Computed values

We ran DFT-PBE on VMnO4 in No. 14 ((010) in-plane biaxial strain of +0.8%) and found that its atomic volume is 10.0 Å³/atom.